DFT results

Q: What does PBEsol give for Al3 Ga5 P8 [No. 160]?
A: The hole conductivity effective mass (directional harmonic mean) is 0.297 m₀.

Q: What does PBEsol+D3(BJ) give for C₅H₈BrIN₂OTe [No. 2] (remark: doubtful)?
A: The hole conductivity effective mass (directional harmonic mean) is 3.425 m₀.